Computed values

crystal & space group & system & theory & remark & result \\
\hline
4H-SiC & P63mc & interstitial C, 4H polytype, charge 0, Cs symmetry, local vibrational mode: the 4th highest of 4, in a phonon gap & DFT-r2SCAN & its lab check passed, but had no case like this; the ground state's spin is unsure & isotope shift of the harmonic wavenumber (¹³C in place of ¹²C at the defect's C) -4.3 cm-1 \\
diamond cubic Si & Fd-3m & N on Si's site next to interstitial O, charge -1, C1 symmetry, local vibrational mode: the highest of 4, an asymmetric Si-O-Si stretch & DFT-r2SCAN & - & isotope shift of the harmonic wavenumber (¹⁸O in place of ¹⁶O at the defect's O) -48.9 cm-1 \\